[hybrid DFT (HSE06)] Y6Bi3SbAs2 [#12]: calculated band gap Eg = 0.00 eV
[r2SCAN+U] Bi5Cu2O12 [#12]: calculated band gap Eg = 0.00 eV
[hybrid DFT (HSE06)] K2Cd2SnTe4 [#12]: calculated band gap Eg = 1.44 eV
[hybrid DFT (HSE06)] Ca2Fe9O13 [#12]: calculated band gap Eg = 0.00 eV
[hybrid DFT (HSE06)] C2H6N4S [#15]: calculated band gap Eg = 4.24 eV
[hybrid DFT (HSE06)] MgIrCl6 [C2]: calculated band gap Eg = 0.67 eV
[DFT (r2SCAN)] Zr6MnS2 [#189]: calculated band gap Eg = 0.00 eV
[hybrid DFT (HSE06)] Cs3LaY2Se6 [#12]: calculated band gap Eg = 2.73 eV
[hybrid DFT (HSE06)] SrRh2F11 [#140]: calculated band gap Eg = 0.52 eV
[DFT (r2SCAN)] Sr4MgFe2O6S2 [#115]: calculated band gap Eg = 1.97 eV
[hybrid DFT (HSE06)] CsLiPb2Br6 [#146]: calculated band gap Eg = 3.36 eV
[GW (G0W0 from r2SCAN)] BaSi4O9 [P321]: calculated band gap Eg = 7.85 eV
[DFT (r2SCAN)] MnAl2 [#141]: calculated band gap Eg = 0.00 eV
[r2SCAN+U] Na2Mn3O7 [#2]: calculated band gap Eg = 2.09 eV
[hybrid DFT (HSE06)] La3Fe2Ge2N3 [#139]: calculated band gap Eg = 0.00 eV
[hybrid DFT (HSE06)] C12H8Cl2N2Pb [#15]: calculated band gap Eg = 3.21 eV
[r2SCAN+rVV10] Sr3GeH2 [#63]: calculated band gap Eg = 0.60 eV
[GW (G0W0 from r2SCAN)] Sr3MgNb2O9 [#164]: calculated band gap Eg = 4.84 eV
[hybrid DFT (HSE06)] SrCmIO6 [#163]: calculated band gap Eg = 3.63 eV
[hybrid DFT (HSE06)] Li2CuPdF6 [#1]: calculated band gap Eg = 3.93 eV
[hybrid DFT (HSE06)] Ta2O5 [#5]: calculated band gap Eg = 3.89 eV [measured: Ta2O5 (phase not stated): band gap = 4.0 eV]
[hybrid DFT (HSE06)] La2WO4(TeO3)2 [#15]: calculated band gap Eg = 4.83 eV
[hybrid DFT (HSE06)] Sc2VO4(AsO4) [#119]: calculated band gap Eg = 4.77 eV
[hybrid DFT (HSE06)] Na5UO2(HSO4)(SO4)3·H2O [#2]: calculated band gap Eg = 3.91 eV